Computed values

| crystal | symmetry | system | method | result | observed |
|---|---|---|---|---|---|
| hexagonal Hf$_6$RuIn$_2$ | P-62m, No. 189 | Ag substituting for In (AgIn), 1 out of 6 | r2SCAN+SOC | density of electronic states g(E) within roughly 0.4 eV on either side of the Fermi level 0.991 states/eV per atom | - |
| tetragonal ZrNi$_2$Si$_2$ | I4/mmm, No. 139 | - | PBEsol+DMFT | largest persistent d-electron local moment in the paramagnet 0.060 μ_B; largest instantaneous d-electron local moment 0.966 μ_B | - |
| Mg4AuZn3 | R-3m | - | HSE06 | computed bandgap energy 0.00 eV | - |
| monoclinic La$_6$GeTe$_5$ | C2/m, No. 12 | Cl substituting for Te (ClTe) (site 3 of 3), 1 out of 15 | GGA-PBEsol | substitution energy 0.03 eV | - |
| tetragonal Fr$_2$PtH$_2$ | I4/mmm, No. 139 | - | r2SCAN+SOC | average electron effective mass 0.35 m₀ | - |
| trigonal actinium(III) oxide | P-3m1, No. 164 | N substituting for O (NO) (6-fold site), 1 out of 27 | GGA-PBEsol | total spin moment per cell 1 μ_B | - |
| tetragonal ordered MgSe$_{0.8}$Te$_{0.2}$ | I-4m2, No. 119 | (100) surface plane, t$_{film}$ = 4.3 Å | HSE12s | computed bandgap energy 3.23 eV | - |
| La2ScTe2S2 | I4/mmm | (100) surface, 9.5 Å film | HSE06 | workfunction 3.06 eV | - |
| tetragonal Pt$_4$NiAg | P4/mmm, No. 123 | (101) surface plane, t$_{film}$ = 10.7 Å | HISS | workfunction 4.88 eV | - |
| A15 Nb$_3$Pt | Pm-3n, No. 223 | - | PBEsol+DMFT | computed bandgap energy 0.00 eV | band gap 0 eV (A15, a metal, no gap) |
| tetragonal Rh$_3$Cu | I4/mmm, No. 139 | neutral missing Rh atom (VRh) (site 1 of 2), 32-atom supercell | r²SCAN | density of electronic states g(E) within roughly 0.4 eV on either side of the Fermi level 1.243 states/eV per atom | - |
| Hf5MoN6 | P-62m | - | r²SCAN | mean atomic volume 11.3 Å^3/atom | - |